Cs2GeF2Cl4 (space group I4/mmm), +2% biaxial strain in the (001) plane by LDA -> energy relative to the unstrained cell 1.474 meV/atom, mean in-plane stress, positive in tension 0.428 GPa
MgTiTeO6 (space group P312) by HSE06 (remark: doubtful) -> hole mass (harmonic mean over directions) 2.468 m_e
intermetallic BaMgAu2Zn (space group F222) by r2SCAN -> volume 23.9 Å³ per atom
beta1-ZnPd by LDA (VWN) -> density of states within about 0.4 eV of the Fermi level 0.323 states/eV per atom